We ran DD-RSH-CAM on the point defect Bi$_\text{C}$ in monoclinic B$_4$C (space group No. 8) (site 2a, first coordination shell 6 × B, average site–B distance 1.74 Å) and found that its r$_{min}$(Bi–B), charge state q = +1 is 1.97 Å, its Bi dopant offset from the lattice site at q = +1 is 0.37 Å, its r$_{min}$(Bi–B), charge state q = -1 is 2.02 Å and its Bi dopant offset from the lattice site at q = -1 is 0.44 Å.